First-principles data

| Formula | Symmetry | System | Functional | Remark | Result |
|---|---|---|---|---|---|
| Hf3GeO8 | I-42m | - | DFT (r2SCAN) | - | hydrostatic piezoelectric coefficient d_h 0.0 pC/N; maximum shear piezoelectric coefficient 165.2 pC/N; maximum thickness-shear mode (TSM) coupling k² 66.1 % |
| SrSc4O6 | C2/m | - | DFT (r2SCAN) | - | E_f -3.44 eV/atom |
| RuGaAl(111) surface | Fdd2 | - | DFT (r2SCAN) | may be polar | surface energy 2.01 J m-2 |
| ZrCoBi | F-43m | - | DFT (r2SCAN) | - | high-frequency dielectric constant ε_∞ (r2SCAN) 18.64 |
| ScGe | Cmcm | spin-orbit: if heavy | DFT (r2SCAN) | - | 300 K resistivity of 8-nm-wide square nanowires from r2SCAN, corrected for spin-orbit interaction where applicable 16.9 μΩ-cm |
| BiAlTeO6 | P-31c | - | DFT (r2SCAN) | - | E_f -1.83 eV/atom |
| Cu2TiO4 | C2/m | - | DFT (r2SCAN) | - | magnetic moment 0.00 μB/atom |
| SrLaC4(10-1) surface | P2/c | - | DFT (r2SCAN) | - | surface energy 0.52 J m-2 |